Computed values

Compound & Theory & Remark & Young's modulus [GPa] & Mean coordination & Mean bond length [Å] & Formation energy [eV/atom] & Pressure [GPa] \\
\hline
glassy silicon-nitrogen (62 at.% Si and 38 at.% N, density 2.821 g/cm³) & r2SCAN+rVV10 & a learned potential made the glass & 192.055 & 3.650 & 1.971 & -0.562 & 1.534 \\